Calculated properties

compound	system	functional	remark	QCC C_Q for In-115 [MHz]
amorphous InGaZnO₄	In atom (bonded to 5 O; to 6 O without the defect; 2.44 Å from the defect) at an O vacancy (charge 0; the missing O was bonded to 2 In and 2 Zn; nearest metals In at 1.4 Å, Zn at 1.8 Å, In at 2.4 Å, Zn at 2.8 Å and In at 3.8 Å)	HSE06 on r2SCAN geometries	such values missed their lab check, which had only other elements; a learned potential made the glass; the sign means little, as η is near 1	220